How well do first-principles methods describe Mn2(SO4)3 (R-3)?

Density. Calculations give 3.05 g/cm³ with r2SCAN and 3.03 g/cm³ with r2SCAN+U. In the lab it is 3.24 g/cm³ (hexagonal).